ZnS (Pa-3, cubic), wavelength: 193 by HSE06 hybrid DFT → refractive index n at 193 nm from the HSE06 band structure 2.55, optical birefringence at a wavelength of 193 nm based on the HSE06 electronic structure 0.000